CoPtPd4Ni2 (space group R3m) / MACE-MPA-0 (machine-learned potential) (remark: doubtful: the cell and its end members may not have kept one structure) / mixing energy relative to CoPd₂Ni and PtPd₂Ni in the R3m structure: 1.523 meV/atom